{"formula": "cubic SrTiO₃", "sg": "Pm3̄m", "case": "substitutional Ni impurity at the Ti site", "xc": "DFT (r2SCAN)", "Bader charge of the Ni atom in charge state 0 [e]": 1.57, "Bader charge of the Ni atom in charge state -2 [e]": 1.33}
{"formula": "the Σ5 (210)[001] symmetric tilt grain boundary in rock-salt HfN", "xc": "r2SCAN + Landauer transport", "remark": "this method missed its lab check on pure metals' clean boundaries; may not be converged", "resistance-area product [fΩ m²]": 1.05, "average probability of electron reflection [%]": 54.0, "Landauer conductance per unit area [×10¹⁵ S/m²]": 0.5169}
{"formula": "elementary step *RhO → *Rh + *O on Rh(111)", "xc": "r2SCAN+rVV10//rev-vdW-DF2", "remark": "the same calculation in rev-vdW-DF2 missed its lab check; the slab's lower magnetic state isn't used", "Ea from the adsorbed reactant [eV]": 0.14}
{"formula": "gaseous Hf(OH)2⁺", "case": "doublet, cation of: dihydroxohafnium", "xc": "ωB97X-D3(BJ)", "Hf–O distance (center to ligand) [angstrom]": 1.851, "∠O–Hf–O [deg]": 115}